Simulation summary

## YInTeSe (R3m)
r2SCAN+rVV10 results
average volume per atom: 30.7 A^3/atom